[DFT (PBEsol)] Sn2ScZr5 in I4/mmm: longitudinal sound velocity vl (polycrystalline) = 4.704 km s⁻¹, polycrystalline shear wave velocity = 2.389 km s⁻¹, Debye temperature (elastic) = 286.9 K